Calculated properties

r2SCAN+rVV10 gives Mo2TeSeS2 in P3m1 an interband ε2 (0.5 eV) of 0.02, an interband ε2 (0.75 eV) of 0.07, an interband ε2 (1 eV) of 1.3, an interband ε2 (1.25 eV) of 3.3, an interband ε2 (1.5 eV) of 4.9 and an interband ε2 (2 eV) of 8.9.

DFT-r2SCAN gives BiGaO4 in Cmmm an interband ε2 (3 eV) of 2.6 and an interband ε2 (5 eV) of 2.6.

DFT-r2SCAN predicts that YCrAl5 in P4/mmm has an interband ε2 (0.5 eV) of 26, an interband ε2 (0.75 eV) of 23, an interband ε2 (1 eV) of 17, an interband ε2 (1.25 eV) of 18, an interband ε2 (1.5 eV) of 21 and an interband ε2 (2 eV) of 19.

DFT-r2SCAN predicts that Cu4Au3Ge in P4/mmm has an interband ε2 (0.5 eV) of 131, an interband ε2 (0.75 eV) of 82, an interband ε2 (1 eV) of 41, an interband ε2 (1.25 eV) of 21, an interband ε2 (1.5 eV) of 13 and an interband ε2 (2 eV) of 9.7.

DFT-r2SCAN predicts that TiCo4Ge6 in I-42m has an interband ε2 (0.5 eV) of 57, an interband ε2 (0.75 eV) of 20, an interband ε2 (1 eV) of 16, an interband ε2 (1.25 eV) of 16, an interband ε2 (1.5 eV) of 17 and an interband ε2 (2 eV) of 20.

DFT-r2SCAN predicts that Mg3ZnAl12 in P4/mmm has an interband ε2 (0.5 eV) of 143, an interband ε2 (0.75 eV) of 94, an interband ε2 (1 eV) of 57, an interband ε2 (1.25 eV) of 37, an interband ε2 (1.5 eV) of 27 and an interband ε2 (2 eV) of 35.

DFT-r2SCAN predicts that Ca2CuAuAs2 in P-6m2 has an interband ε2 (3 eV) of 16 and an interband ε2 (5 eV) of 6.7.

DFT-r2SCAN gives Ag12GaAl3 in P4/mmm an interband ε2 (0.5 eV) of 29, an interband ε2 (0.75 eV) of 32, an interband ε2 (1 eV) of 12, an interband ε2 (1.25 eV) of 9.3, an interband ε2 (1.5 eV) of 11 and an interband ε2 (2 eV) of 8.6.